First-principles data

an adlayer of atomic I on Al-terminated γ-TiAl(110), 1.37 nm² cell by rev-vdW-DF2 (remark: the surface itself rearranges) -> eΦ at an adsorbate coverage of 4.4 per nm² 4.88 eV, mean net charge per adsorbate from Bader analysis, coverage 4.4 per nm² -0.69 e, eΦ at an adsorbate coverage of 5.1 per nm² 4.78 eV, mean net charge per adsorbate from Bader analysis, coverage 5.1 per nm² -0.68 e, eΦ at an adsorbate coverage of 6.6 per nm² 4.96 eV, mean net charge per adsorbate from Bader analysis, coverage 6.6 per nm² -0.67 e
In$_{3}$Rh$_{2}$Ti$_{3}$ (P-62m), r2SCAN structure by LAK + Boltzmann transport with a constant mean free path (remark: not checked against measurements) -> transverse ordinary magnetoresistance Δρ/ρ$_{0}$ (three-axis mean, B × mean free path = 100 T·nm) 2.2 %, transverse ordinary magnetoresistance Δρ/ρ$_{0}$ (three-axis mean, B × mean free path = 1000 T·nm) 71 %, longitudinal orbital MR ratio [ρ(B) − ρ(0)]/ρ(0) at Bℓ = 100 T nm, three-axis mean 0.63 %, longitudinal orbital MR ratio [ρ(B) − ρ(0)]/ρ(0) at Bℓ = 1000 T nm, three-axis mean 10 %
silicon, B in an interstitial position, charge +1, C3v symmetry, atom: the defect's B, with 5 Si as neighbours by r²SCAN -> largest principal self-force constant with all other atoms frozen 18.5 eV/Å², on-site force constant along the intermediate principal axis (all other atoms fixed) 6.36 eV/Å², minimum principal value of the onsite force-constant tensor Φ$_{ii}$ (all other atoms clamped) 6.33 eV/Å²
ruthenium aluminide (Pm-3m), in shear on (001) along [100], other stresses relaxed by r²SCAN (remark: past the first instability in r2SCAN) -> d(Ru–Al) of the most stretched bond at shear strain γ = 17.5% 2.756 Å, d(Ru–Al) of the most stretched bond at shear strain γ = 21% 2.795 Å, d(Ru–Al) of the most stretched bond at shear strain γ = 24.5% 2.836 Å, d(Ru–Al) of the most stretched bond at shear strain γ = 28% 2.877 Å, d(Ru–Al) of the most stretched bond at shear strain γ = 31.5% 2.920 Å
substitutional nitrogen impurity on a host site 2.2 Å below the stepped (211) face of rhodium, N relaxes off the site by rev-vdW-DF2 (remark: metastable, as a structure with a displaced host atom lies lower) -> height of the nitrogen atom over the uppermost atoms of the pristine surface -0.28 Å, N displacement from the ideal lattice site 2.33 Å, shortest N–Rh distance 1.94 Å, q$_{Bader}$(N) -0.75 e, largest shift in a host atom's position 0.07 Å
an isolated pair of neutral Si and Cs atoms, lowest electronic state found, relative to the separate atoms by scalar-relativistic PBE0 (remark: not checked against measurements) -> energy relative to the separated atoms at R = 2 Å 3.336 eV, energy relative to the separated atoms at R = 2.2 Å 1.183 eV, energy relative to the separated atoms at R = 2.4 Å 0.139 eV, energy relative to the separated atoms at R = 2.6 Å -0.857 eV, energy relative to the separated atoms at R = 2.8 Å -1.432 eV
dried non-crystalline SiO$_{2}$ featuring exposed, strained Si sites and free OH groups at an areal density of 1.4 nm⁻², reaction [C6H5N]H* + HfCl4 → [C6H5N]HfCl3* + HCl at a full inhibitor layer of aniline (bound by aniline → C6H6N* + H*; 1.4 per nm²), 1.45 nm² cell, gas at 10 Pa by transition-state theory on r2SCAN+rVV10 (remark: not checked against measurements; from a constrained structure, not a true saddle; one patch of a glass that a learned potential made; the slab has a lower form; with estimated vibrations) -> base-10 logarithm of the per-site net rate in s⁻¹ at 150 °C, assuming no competing reactions -6.0, base-10 logarithm of the per-site net rate in s⁻¹ at 250 °C, assuming no competing reactions -4.6, base-10 logarithm of the per-site net rate in s⁻¹ at 350 °C, assuming no competing reactions -4.0
cubic Laves phase Mo$_{2}$Hf, r2SCAN structure by HSE06 + Boltzmann transport with a constant mean free path (remark: not checked against measurements) -> transverse ordinary magnetoresistance Δρ/ρ$_{0}$ (three-axis mean, B × mean free path = 100 T·nm) 0.53 %, transverse ordinary magnetoresistance Δρ/ρ$_{0}$ (three-axis mean, B × mean free path = 1000 T·nm) 24 %, longitudinal orbital MR ratio [ρ(B) − ρ(0)]/ρ(0) at Bℓ = 100 T nm, three-axis mean 0.10 %, longitudinal orbital MR ratio [ρ(B) − ρ(0)]/ρ(0) at Bℓ = 1000 T nm, three-axis mean 3.5 %
amorphous In-Zn-O with In:Zn = 1:3, O atom (neighbours Zn at 1.91 Å (which has 3 O), Zn at 2.01 Å (4 O), Zn at 2.08 Å (4 O), Zn at 2.11 Å (4 O), Zn at 2.47 Å (5 O)), defect-free, quenched sample 3, 1 eV broadening, energy scale calibrated to ZnO's measured peak by r2SCAN with a full core hole (remark: not checked against measurements; a learned potential made the glass) -> O K-edge XAS peak cross-section (1st of 3 peaks) 1.16 Mb, O K-edge absorption cross section at the 2nd of 3 peaks 0.50 Mb, O K-edge NEXAFS cross section at the 3rd of 3 maxima 0.42 Mb
the gas-phase dissociative ionization e⁻ + BOBr → BBr + O⁺ + 2 e⁻ by B2GP-PLYP-D3(BJ)//ωB97X-D3(BJ) (remark: not checked against measurements) -> thermochemical threshold at 0 K 22.04 eV
freestanding HfO$_{2}$ thin film with (111) orientation and 5 cation layers derived from the R3 bulk structure, indexed on a 5.1 × 5.1 × 5.1 Å cell, in-plane lattice relaxed, with areas as cut, bare, faces named by its polarization as cut by one-shot HSE06 on r2SCAN+rVV10 orbitals and geometries (remark: not checked against measurements; the film left that phase as it relaxed, and what it became depends on the search) -> slab energy in excess of the bulk crystal divided by the total area of both surfaces 0.851 J/m2, energy with respect to the bulk monoclinic (P21/c) phase 444.9 meV per cation
*Ta(CH$_{3}$O)$_{3}$ → *Ta(CH$_{3}$O)$_{2}$ + *CH$_{3}$O on the Al-terminated (110) facet of Al$_{3}$Ta by harmonic transition-state theory on rev-vdW-DF2 (remark: this method missed its lab check on barriers) -> log10 k$_{f}$(200 °C) in s⁻¹ 5.7, log10 k$_{f}$(300 °C) in s⁻¹ 7.1, log10 k$_{f}$(400 °C) in s⁻¹ 8.0, base-10 logarithm of the per-site reverse rate constant in s⁻¹ at 300 °C and unit coverages 8.7